trigonal C₅V₆ was studied in DFT (PBEsol), where its electron–phonon coupling constant λ equals 0.34, its proportion of the total e-ph coupling strength λ carried by the three lowest-lying branches equals 4 %, its superconducting critical temperature Tc equals 0.16 K, its anisotropic superconducting transition temperature equals 0.19 K, its McMillan superconducting critical temperature equals 0.18 K and its Allen-Dynes superconducting critical temperature equals 0.18 K.